DFT results

At the harmonic transition-state theory on optB88-vdW//rev-vdW-DF2 level, the surface reaction CF$_{2}$C(O)CC(CF$_{3}$)O_ads → CF$_{3}$C(O)CC(CF)O_ads + F_ads on single-crystal Rh(100) (remark: the same calculation in rev-vdW-DF2 missed its lab check on barriers) shows a log10 k$_{f}$(200 °C) in s⁻¹ of 8.8, a log10 k$_{f}$(300 °C) in s⁻¹ of 9.6, a log10 k$_{f}$(400 °C) in s⁻¹ of 10.2 and a log₁₀(k_−1/s⁻¹), reverse step, per site with θ = 1 for each reacting adsorbate, T = 300 °C of 2.2.

According to harmonic transition-state theory on optB88-vdW//rev-vdW-DF2, the reaction AlH3(N(CH3)3)* → AlH3* + N(CH3)3* on Ru(0001) precovered with 11.8 F per nm² (1.02 nm² cell) (remark: the same calculation in rev-vdW-DF2 missed its lab check on clean surfaces' barriers; an adsorbed state may be short-lived; it may split as it lands; only an estimate, as no saddle converged; may be too fast, as any rise to the separated fragments isn't counted) has a log10 k$_{f}$(200 °C) in s⁻¹ of -13.9, a log10 k$_{f}$(300 °C) in s⁻¹ of -9.0 and a log10 k$_{f}$(400 °C) in s⁻¹ of -5.6.

According to harmonic transition-state theory on RPBE//rev-vdW-DF2, the surface step Al(CH$_{3}$)$_{3}$Cl* + RuCl(CO)$_{3}$* → Ru(CH$_{3}$)Cl(CO)$_{3}$* + Al(CH$_{3}$)$_{2}$Cl* on the Al/Ru-terminated (110) face of RuAl (remark: the barrier may be far too high, as the path may not begin at the reactant's lowest pose; only an estimate, as no saddle converged) has a log10 k$_{fwd}$ (s⁻¹ per site, unit coverages) at 200 °C of 5.3, a log10 k$_{fwd}$ (s⁻¹ per site, unit coverages) at 300 °C of 6.8, a log10 k$_{fwd}$ (s⁻¹ per site, unit coverages) at 400 °C of 7.8 and a log₁₀(k_−1/s⁻¹), reverse step, per site with θ = 1 for each reacting adsorbate, T = 300 °C of -1.1.

At the harmonic transition-state theory on RPBE//rev-vdW-DF2 level, the reaction MoCp(CO)2(NO)* → Mo(cyclo[CCHCHCHCH])(CO)2(NO)* + H* on Mo(111) (remark: an adsorbate's ring lies on the surface, and has nearly left its metal; the barrier may be too low, as DFT didn't follow the whole path; it probably has a faster way to split) shows a log10 k$_{f}$(200 °C) in s⁻¹ of 5.1, a log10 k$_{f}$(300 °C) in s⁻¹ of 6.7 and a log10 k$_{f}$(400 °C) in s⁻¹ of 7.8.

At the harmonic transition-state theory on RPBE//rev-vdW-DF2 level, the reaction Al(C2H5)3* → Al(C2H5)2* + C2H5* on Al/Ni-terminated NiAl(110) precovered with 2.4 dmap per nm² (1.64 nm² cell, dmap: 1-dimethylamino-2-propoxide) (remark: it may split as it lands; the layer has a lower arrangement that the search missed; the saddle has no imaginary mode on a rigid slab; may be too fast, as any rise to the separated fragments isn't counted; the reactant is unbound in this method, so this means little) shows a log10 k$_{f}$(200 °C) in s⁻¹ of -6.6, a log10 k$_{f}$(300 °C) in s⁻¹ of -3.9 and a log10 k$_{f}$(400 °C) in s⁻¹ of -2.0.

According to harmonic transition-state theory on rev-vdW-DF2, the reaction Ti(CH3)2Cp2* + H* → Ti(CH3)Cp2* + CH4* on Si/Ti-terminated C54-TiSi2(131) (axes a < b < c) (remark: this method missed its lab check on barriers; only an estimate, as no saddle converged) has a log10 k$_{fwd}$ (s⁻¹ per site, unit coverages) at 200 °C of 4.0, a log10 k$_{fwd}$ (s⁻¹ per site, unit coverages) at 300 °C of 5.9 and a log10 k$_{fwd}$ (s⁻¹ per site, unit coverages) at 400 °C of 7.2.

According to harmonic transition-state theory on rev-vdW-DF2, scission of surface-bound Ir(CH$_{2}$CHCH$_{2}$)(CO)$_{3}$ into surface-bound Ir(CH$_{2}$CHCH$_{2}$)(CO)$_{2}$ and CO on Ir(211) predosed with O to 7.7 atoms/nm² (surface cell area 1.82 nm²) (remark: this method missed its lab check on clean surfaces' barriers; an adsorbed state may be short-lived; it may split as it lands; may be too fast, as any rise to the separated fragments isn't counted) has a log10 k$_{f}$(200 °C) in s⁻¹ of 13.0, a log10 k$_{f}$(300 °C) in s⁻¹ of 13.0 and a log10 k$_{f}$(400 °C) in s⁻¹ of 13.0.

According to harmonic transition-state theory on rev-vdW-DF2, the SiHI$_{2}$–H bond-breaking step SiH$_{2}$I$_{2}$* → SiHI$_{2}$* + H* on Ni-terminated δ-Ni$_{2}$Si(100) (b < a < c) with 13.4 Si nm⁻² preadsorbed (surface cell area 1.05 nm²) (remark: this method missed its lab check on clean surfaces' barriers; the surface itself rearranges) has a log10 k$_{f}$(200 °C) in s⁻¹ of 9.3, a log10 k$_{f}$(300 °C) in s⁻¹ of 9.8, a log10 k$_{f}$(400 °C) in s⁻¹ of 10.3, a log₁₀(k_−1/s⁻¹), reverse step, per site with θ = 1 for each reacting adsorbate, T = 300 °C of -2.4 and a log10 of the reactive uptake coefficient per gas-surface collision at T = 300 °C of -1.8.

According to harmonic transition-state theory on optB88-vdW//rev-vdW-DF2, cleavage of hydrogen from surface-bound AlH(CH$_{3}$)$_{2}$Cl, with Al(CH$_{3}$)$_{2}$Cl and H both staying adsorbed, on Ni$_{2}$Al$_{3}$(10$\bar{1}$1) terminated by aluminum (remark: the same calculation in rev-vdW-DF2 missed its lab check on barriers) has a log10 k$_{f}$(200 °C) in s⁻¹ of 8.8, a log10 k$_{f}$(300 °C) in s⁻¹ of 9.5, a log10 k$_{f}$(400 °C) in s⁻¹ of 10.0 and a log₁₀(k_−1/s⁻¹), reverse step, per site with θ = 1 for each reacting adsorbate, T = 300 °C of 9.8.

According to harmonic transition-state theory on r2SCAN+rVV10//rev-vdW-DF2, the reaction Al(hfac)(CH3)2* → Al(CH3)2* + hfac* on Al/Cu-terminated η2-CuAl(001) (axes b < c < a) (hfac: hexafluoroacetylacetonate) (remark: the same calculation in rev-vdW-DF2 missed its lab check on barriers; the path may rise further; a lower path, on which other bonds change too, may exist; only an estimate, as no saddle converged) has a log10 k$_{f}$(200 °C) in s⁻¹ of 1.8, a log10 k$_{f}$(300 °C) in s⁻¹ of 3.9, a log10 k$_{f}$(400 °C) in s⁻¹ of 5.4, a log₁₀(k_−1/s⁻¹), reverse step, per site with θ = 1 for each reacting adsorbate, T = 300 °C of 11.2 and a log10 of the reactive uptake coefficient per gas-surface collision at T = 300 °C of 0.0.

At the harmonic transition-state theory on r2SCAN+rVV10//rev-vdW-DF2 level, the reaction Al(CH3)2Cl* → Al(CH3)2* + Cl* on Al-terminated θ-CuAl2(001) precovered with 1.1 iPr-amd per nm² (1.83 nm² cell, iPr-amd: N,N'-diisopropylacetamidinate) (remark: the same calculation in rev-vdW-DF2 missed its lab check on clean surfaces' barriers; may be too fast, as any rise to the separated fragments isn't counted) shows a log10 k$_{f}$(200 °C) in s⁻¹ of 8.9, a log10 k$_{f}$(300 °C) in s⁻¹ of 9.6, a log10 k$_{f}$(400 °C) in s⁻¹ of 10.1 and a log₁₀ of the reaction probability per gas-surface collision at 300 °C, without blocking by the layer of 0.0.

According to harmonic transition-state theory on r2SCAN+rVV10//rev-vdW-DF2, the reaction Ni(Me-amd)2* → Ni(CH3NC(CH3)NCH2)(Me-amd)* + H* on Ni(111) (Me-amd: N,N'-dimethylacetamidinate) (remark: the same calculation in rev-vdW-DF2 missed its lab check on barriers) has a log10 k$_{f}$(200 °C) in s⁻¹ of 7.5, a log10 k$_{f}$(300 °C) in s⁻¹ of 8.5, a log10 k$_{f}$(400 °C) in s⁻¹ of 9.2, a log₁₀(k_−1/s⁻¹), reverse step, per site with θ = 1 for each reacting adsorbate, T = 300 °C of 6.3 and a log10 of the reactive uptake coefficient per gas-surface collision at T = 300 °C of 0.0.